Computed values

Compound, Case, Theory, Magnetic moment within the AlF2's atomic spheres (at 9.11 fs) [μB], Magnetic moment within the AlF2's atomic spheres (at 19.09 fs) [μB], Magnetic moment within the AlF2's atomic spheres (at 30.23 fs) [μB], Magnetic moment within the AlF2's atomic spheres (at 43.05 fs) [μB], Magnetic moment within the AlF2's atomic spheres (at 57.64 fs) [μB], Magnetic moment within the AlF2's atomic spheres (at 76.83 fs) [μB]
"fluorinated α-Al2O3(0001), with 15.3 bridging F per nm², then modified (O replaced by 2 F: 1.5 per nm²)", "recoil ejection of AlF2 from the surface, individual trajectory after a 11.42 eV surface-normal kick toward the vacuum on AlF2 as a whole, linked to the slab by 3 Al–F bonds, its Al located 1.10 Å below the uppermost atom, 1.37 nm² cell at 0 K", r2SCAN molecular dynamics, 0.00, 0.00, 0.00, 0.00, 0.00, 0.00